DFT results

## Cs₃FeSe₃ [Cmce]
r2SCAN+rVV10 results
me* along b: 14 m_0

## YAlCO [R3̄m]
r2SCAN results
m*_DOS (electrons): 1.5 m_0
effective density of states in the conduction band at 300 K: 4.8e+19 cm⁻³
energy offset of the second conduction band from the first: 1.68 eV
hole effective mass mp*: 0.62 m_0
density of states effective mass of holes: 1.8 m_0
valence band effective density of states Nv at 300 K: 6.1e+19 cm⁻³

## Al₂S₂IBr [Cm]
r2SCAN+rVV10 results
Bader volume averaged over Al sites: 5.6 Å3
Bader volume averaged over S sites: 34.3 Å3
Bader volume averaged over I sites: 47.9 Å3
Bader volume averaged over Br sites: 41.6 Å3

## Ca2NiN2 [I4/mmm]
r2SCAN results
Bader volume averaged over Ca sites: 12.6 Å3
Bader volume averaged over Ni sites: 18.0 Å3
Bader volume averaged over N sites: 16.7 Å3

## NaLi₃Th₂Se₆ [C2/m]
r2SCAN results
energy above the convex hull: 43 meV atom⁻¹
cohesive energy: 4.44 eV/atom
crystallographic density Dx: 5.46 g/cm³
formation energy E_f calculated with spin–orbit coupling (SOC): -1.699 eV/atom

## ZrMn₆GaGe₅ [P6̄m2]
r2SCAN results
formation energy from the elements: -0.27 eV/atom

## Cs5RbAu2O [I4mm]
HSE06 results
calculated energy gap: 0.00 eV

## KCdNiCl₆ [C2]
r2SCAN+U+rVV10 results
magnetization M: 0.00 Bohr magnetons per atom

## Ni5ZnS [P4/mmm]
r2SCAN results
average net Bader charge per Ni atom: 0.07 e
average net Bader charge per Zn atom: 0.33 e
average net Bader charge per S atom: -0.71 e

## RaAsH [R3m]
HSE06 results
calculated direct gap Eg^dir: 1.90 eV
calculated band gap in the presence of spin-orbit coupling: 1.35 eV
calculated smallest direct gap including spin–orbit coupling (SOC): 1.69 eV

## Ba3AgSi2O8 [C2/m]
r2SCAN results
formation energy from the elements: -2.75 eV/atom

## Ba₃Yb₂O₅Cl₂ [I4/mmm]
r2SCAN results
number of electrons in occupied 5p states per Ba atom: 5.9
barycentre of the filled part of the Ba 5p band referenced to the valence band edge Ev: -11.93 eV
number of electrons in occupied 5d states per Yb atom: 1.3
barycentre of the filled part of the Yb 5d band referenced to the valence band edge Ev: -2.77 eV
number of electrons in occupied 4f states per Yb atom: 13
barycentre of the filled part of the Yb 4f band referenced to the valence band edge Ev: -1.36 eV